crystal & symmetry & system & theory & remark & result & experimental value \\
\hline
Al12Nb & No. 204 & - & SCAN & - & D(E) averaged from about 0.4 eV below to about 0.4 eV above EF 0.445 states/eV per atom & - \\
B2 nickel monoaluminide & No. 221 & Zn_Al, 1 in 16 & GGA-PBE & - & D(E) averaged from about 0.4 eV below to about 0.4 eV above EF 0.450 states/eV per atom & - \\
ordered In1.5Al0.5O3 & No. 146 & neutral Va_In (site 3 of 3), 40-atom cell, from the pure elements & GGA-PBEsol & doubtful: it includes the strain energy of another functional's geometry & formation energy E_f 8.4 eV & - \\
Mo2W2S5Se3 & No. 8 & nanosheet, 2 layers & LDA & doubtful & CBM depth below vacuum 3.9 eV & - \\
scandium monosulphide (ScS) & No. 71 & - & r²SCAN & - & D(E) averaged from about 0.4 eV below to about 0.4 eV above EF 0.492 states/eV per atom & - \\
ordered Hf0.5Zr0.5O2 & No. 59 & - & RPBE & - & calculated min. direct gap 4.261 eV & - \\
LiAlH4 & I41/a & - & GGA-PBEsol & - & calculated largest Eg near the Fermi energy 3.594 eV; calculated gap between the highest occupied and lowest unoccupied levels 3.594 eV & - \\
Ru2NbTi & No. 123 & (110) slab, 4.3 Å film & r²SCAN & - & surface energy γ 2.3 J/m² & - \\
AlNi2Sb & No. 25 & (110) slab, 7.2 Å film & GGA-PBE & - & average nearest-neighbour interatomic distance 2.447 Å; z_max − z_min of the slab's atomic positions 5.215 Å; min. internuclear distance 2.359 Å & - \\
PNbS4 & No. 82 & (100) slab, 8.4 Å film & GGA-PBEsol & doubtful: the cells may differ in a second way, such as a distortion that only some of them made, so their differences needn't come from the stated change & surface energy γ 0.3 J/m² & - \\
TiNbRuAl2 & I4mm & (110) surface, 8.7 Å film & LDA & - & D(E) averaged from about 0.2 eV below to about 0.2 eV above EF 0.685 states/eV per atom & - \\
C54 titanium disilicide & No. 70 & (001) slab, 10.6 Å film & GGA-PBE & - & work function φ 3.7 eV & TiSi2 (Fddd): work function = 3.95 eV \\